r2SCAN-D4//PBE0-D3(BJ) run on gas-phase reaction Ru(CH2CHCH2)2(cod) → Ru(cyclo[CH2CH2CHCHCH2CHCHCH])(CH2CHCH2) + CH3CHCH2, cod: 1,5-cyclooctadiene (remark: not checked against measurements) finished: ΔrH(298 K) = 127.4 kJ mol⁻¹
ωB97M(2)//PBE0-D3(BJ) run on gas-phase reaction Al(CH3CH(CH2)CH3)2(CH3O) → Al(CH3CH(CH2)CH3)2 + CH3O (remark: not checked against measurements) finished: ΔrH(298 K) = 487.7 kJ mol⁻¹
r2SCAN-D4//ωB97X-D3(BJ) run on bimolecular gas-phase exchange CuCl + Al(C2H5)3 → Cu(C2H5) + Al(C2H5)2Cl (remark: not checked against measurements) finished: ΔrH(298 K) = -53.3 kJ mol⁻¹
ωB97M(2)//PBE0-D3(BJ) run on gas-phase reaction IrO2 → Ir + O2 (remark: not checked against measurements; spin-orbit coupling is treated only roughly) finished: ΔrH(298 K) = 516.1 kJ mol⁻¹